monoclinic PdPtTi2Ge2 (space group Pm, #6), neutral Ge vacancy (site 6 of 8), simulation box of 48 atoms | DFT-r2SCAN | mean radial displacement of the defect's first coordination shell (positive outward) -0.003 Å | largest displacement magnitude among host-lattice atoms 0.110 Å
orthorhombic PbSe3 (space group Pnma, #62), neutral Se vacancy (2-fold site), simulation box of 32 atoms | DFT-r2SCAN | mean radial displacement of the defect's first coordination shell (positive outward) -0.064 Å | largest displacement magnitude among host-lattice atoms 0.484 Å
monoclinic Zr4SiC2 (space group P21/m, #11), neutral Si antisite on the C site, simulation box of 28 atoms | DFT-r2SCAN | mean radial displacement of the defect's first coordination shell (positive outward) 0.175 Å | largest displacement magnitude among host-lattice atoms 0.263 Å
trigonal TaHfS2Te2 (space group P3m1, #156), neutral S vacancy (next to 3 Ta), simulation box of 24 atoms | r²SCAN+D3(BJ) | mean radial displacement of the defect's first coordination shell (positive outward) 0.463 Å | largest displacement magnitude among host-lattice atoms 0.498 Å
orthorhombic In7As5Sb2 (space group Immm, #71), neutral Sb vacancy, simulation box of 28 atoms | DFT-r2SCAN | mean radial displacement of the defect's first coordination shell (positive outward) 0.061 Å | largest displacement magnitude among host-lattice atoms 0.209 Å
monoclinic BiAt (space group C2/m, #12), neutral At vacancy (site 2 of 2), simulation box of 24 atoms | r²SCAN+D3(BJ) | mean radial displacement of the defect's first coordination shell (positive outward) -0.140 Å | largest displacement magnitude among host-lattice atoms 0.392 Å
tetragonal Pt2Sc2Ba (space group I4/mmm, #139), neutral Sc antisite on the Ba site, simulation box of 25 atoms | DFT-r2SCAN | mean radial displacement of the defect's first coordination shell (positive outward) -0.069 Å | largest displacement magnitude among host-lattice atoms 0.077 Å
Fe2GaAl (space group Fm-3m), neutral Al vacancy, 32-atom cell | DFT-PBEsol | mean radial displacement of the defect's first coordination shell (positive outward) -0.191 Å | largest displacement magnitude among host-lattice atoms 0.191 Å
monoclinic TaCu2KSe4 (space group Pm, #6), neutral Cu antisite on the Ta site, simulation box of 32 atoms | DFT-r2SCAN | mean radial displacement of the defect's first coordination shell (positive outward) -0.064 Å | largest displacement magnitude among host-lattice atoms 0.396 Å
tetragonal Zn6CdMgS8 (space group P-42m, #111), neutral S vacancy (next to 1 Cd and 3 Zn), simulation box of 32 atoms | DFT-r2SCAN | mean radial displacement of the defect's first coordination shell (positive outward) -0.180 Å | largest displacement magnitude among host-lattice atoms 0.953 Å
rhombohedral GaZn2CuSe4 (space group R3m, #160), neutral Ga vacancy, simulation box of 32 atoms | DFT-PBEsol | mean radial displacement of the defect's first coordination shell (positive outward) -0.185 Å | largest displacement magnitude among host-lattice atoms 0.257 Å
tetragonal CuAu4Sr2Si3 (space group P-4m2, #115), neutral Cu antisite on the Au site (site 1 of 3), simulation box of 30 atoms | DFT-r2SCAN | mean radial displacement of the defect's first coordination shell (positive outward) -0.073 Å | largest displacement magnitude among host-lattice atoms 0.099 Å
monoclinic MoSnSe4 (space group Cm, #8), neutral Se vacancy (next to 2 Mo and 1 Sn), simulation box of 36 atoms | r²SCAN+rVV10 | mean radial displacement of the defect's first coordination shell (positive outward) 0.366 Å | largest displacement magnitude among host-lattice atoms 0.866 Å
monoclinic PtSn2TiSe8 (space group P2/m, #10), neutral Se antisite on the Sn site (site 2 of 2), simulation box of 24 atoms | r²SCAN+rVV10 | mean radial displacement of the defect's first coordination shell (positive outward) -0.048 Å | largest displacement magnitude among host-lattice atoms 0.098 Å
rhombohedral Ta2Hf2C3 (space group R3m, #160), neutral Ta antisite on the Hf site (3-fold site), simulation box of 28 atoms | DFT-r2SCAN | mean radial displacement of the defect's first coordination shell (positive outward) -0.033 Å | largest displacement magnitude among host-lattice atoms 0.036 Å
hexagonal GaMnMg14 (space group P-6m2, #187), neutral Mn antisite on the Mg site (next to 2 Ga and 10 Mg), simulation box of 48 atoms | DFT-r2SCAN | mean radial displacement of the defect's first coordination shell (positive outward) -0.060 Å | largest displacement magnitude among host-lattice atoms 0.086 Å
cubic Sn3LaBa4O12 (space group Im-3m, #229), neutral Ba vacancy, simulation box of 40 atoms | DFT-PBEsol | mean radial displacement of the defect's first coordination shell (positive outward) 0.176 Å | largest displacement magnitude among host-lattice atoms 0.202 Å
monoclinic Cd8S2Se5Te (space group Cm, #8), neutral Se vacancy (site 5 of 5), simulation box of 32 atoms | DFT-HSE06 | mean radial displacement of the defect's first coordination shell (positive outward) -0.232 Å | largest displacement magnitude among host-lattice atoms 0.756 Å
hexagonal Bi3Ag2Au3 (space group P63/mcm, #193), neutral Au antisite on the Ag site, simulation box of 32 atoms | DFT-r2SCAN | mean radial displacement of the defect's first coordination shell (positive outward) -0.019 Å | largest displacement magnitude among host-lattice atoms 0.044 Å
tetragonal GaZn7La2 (space group P-4m2, #115), neutral Zn vacancy (site 4 of 5), simulation box of 30 atoms | DFT-r2SCAN | mean radial displacement of the defect's first coordination shell (positive outward) -0.105 Å | largest displacement magnitude among host-lattice atoms 0.180 Å
tetragonal NaPoSe2 (space group I41/amd, #141), neutral Na vacancy, simulation box of 32 atoms | DFT-r2SCAN | mean radial displacement of the defect's first coordination shell (positive outward) 0.007 Å | largest displacement magnitude among host-lattice atoms 0.055 Å
orthorhombic Ni5CoSi6 (space group Pmm2, #25), neutral Si antisite on the Ni site (site 2 of 5), simulation box of 48 atoms | DFT-r2SCAN | mean radial displacement of the defect's first coordination shell (positive outward) 0.021 Å | largest displacement magnitude among host-lattice atoms 0.151 Å
trigonal MoAl2Sr3O9 (space group P-3m1, #164), neutral Sr vacancy (site 2 of 2), simulation box of 45 atoms | DFT-r2SCAN | mean radial displacement of the defect's first coordination shell (positive outward) 0.034 Å | largest displacement magnitude among host-lattice atoms 0.087 Å
trigonal Pb2KRbAs2 (space group P3m1, #156), neutral As vacancy (site 1 of 2), simulation box of 24 atoms | DFT-r2SCAN | mean radial displacement of the defect's first coordination shell (positive outward) 0.481 Å | largest displacement magnitude among host-lattice atoms 0.520 Å